Q: What does LAK on r2SCAN geometries give for a Ga atom (neighbours O at 1.85, 1.85 and 2.03 Å; nearest metal In at 3.17 Å; 3.23 Å from the defect) with the most spin in its sphere at an O vacancy holding one H (charge 0; as H on metal; the missing O was bonded to 2 In and 2 Zn; nearest metals Zn at 1.8 Å, In at 2.1 Å, Zn at 2.5 Å, In at 2.5 Å and Zn at 3.7 Å) in amorphous mixed oxide of indium, gallium and zinc in the atomic proportions 3:1:1 (remark: not checked against measurements; a learned potential made the glass; it may ionize in a larger cell; the isotropic part lacks core polarization; this form is never the stable one in HSE06)?
A: The isotropic ⁶⁹Ga hyperfine interaction A_iso is 3847 MHz, the smallest-magnitude principal value of the ⁶⁹Ga hyperfine tensor is 3766 MHz, the principal ⁶⁹Ga HFCC (middle in magnitude) is 3767 MHz and the largest-magnitude ⁶⁹Ga A-tensor principal component is 4007 MHz.

Task: estimate the r²SCAN result for a Ga atom (neighbours O at 1.84, 1.85, 1.85 and 1.89 Å; nearest metal Zn at 3.19 Å; 4.93 Å from the defect) at an O vacancy holding one H (charge 0; as H on metal; the missing O was bonded to 1 Ga and 3 Zn; nearest metals Zn at 1.8 Å, Zn at 1.9 Å, Ga at 1.9 Å, Ga at 2.9 Å and Zn at 3.0 Å) in amorphous Ga-Zn oxide (Ga:Zn = 1:1) (remark: not checked against measurements; a learned potential made the glass; it may ionize in a larger cell; this method's Ga and In couplings were 30 to 70% too small in two measured radicals; the isotropic part lacks core polarization; this form is never the stable one in HSE06).
Answer: isotropic ⁶⁹Ga hyperfine interaction A_iso 192 MHz, smallest-magnitude principal value of the ⁶⁹Ga hyperfine tensor 188 MHz, principal ⁶⁹Ga HFCC (middle in magnitude) 189 MHz and largest-magnitude ⁶⁹Ga A-tensor principal component 199 MHz

Q: What does HSE06 on r2SCAN geometries give for a Ga atom (neighbours O at 1.84, 1.86, 1.87 and 1.89 Å; nearest metal Ga at 2.84 Å; 6.2 Å from the defect) at an O vacancy holding one H (charge 0; as H on metal; the missing O was bonded to 1 In, 1 Ga and 1 Zn; nearest metals Zn at 2.3 Å, Ga at 2.4 Å, In at 2.6 Å, Ga at 2.9 Å and Zn at 3.1 Å) in amorphous mixed oxide of indium, gallium and zinc in the atomic proportions 1:4:1 (remark: not checked against measurements; a learned potential made the glass; this method's Ga and In couplings were 30 to 70% too small in two measured radicals; the isotropic part lacks core polarization; this form is never the stable one in HSE06)?
A: The isotropic ⁶⁹Ga hyperfine interaction A_iso is 54.5 MHz, the smallest-magnitude principal value of the ⁶⁹Ga hyperfine tensor is 52.3 MHz, the principal ⁶⁹Ga HFCC (middle in magnitude) is 52.8 MHz and the largest-magnitude ⁶⁹Ga A-tensor principal component is 58.3 MHz.

Q: What does LAK on r2SCAN geometries give for a Ga atom (neighbours O at 1.85, 1.94, 1.95, 1.96 and 1.98 Å; nearest metal Ga at 3.09 Å; 4.43 Å from the defect) at an O vacancy (charge +1; the missing O was bonded to 2 Ga and 1 Zn; nearest metals Ga at 1.7 Å, Zn at 2.3 Å, Ga at 3.1 Å, Ga at 3.3 Å and Ga at 3.4 Å) in amorphous Ga-Zn-O with Ga:Zn = 2:1 (remark: not checked against measurements; a learned potential made the glass; it may ionize in a larger cell; the isotropic part lacks core polarization; this form is never the stable one in HSE06)?
A: The isotropic ⁶⁹Ga hyperfine interaction A_iso is 42.3 MHz, the smallest-magnitude principal value of the ⁶⁹Ga hyperfine tensor is 41.7 MHz, the principal ⁶⁹Ga HFCC (middle in magnitude) is 42.0 MHz and the largest-magnitude ⁶⁹Ga A-tensor principal component is 43.1 MHz.